DFT-PBEsol gives Li2ZrMoO4 (P-6m2, No. 187) an average volume per atom of 9.8 Å³ per atom.